DFT results

interstitial N at the asymmetric 52.2° grain boundary (3 -4 0)/(2 -11 10) (Σ75) in fcc Cu (site ranked 2 of 90 from the most stable by a learned potential, 1.04 solute atoms per nm²) was studied in RPBE (remark: not checked against measurements; may depend on the cell's size), where its segregation energy from its most stable site in bulk Cu (negative if bound) equals -0.53 eV.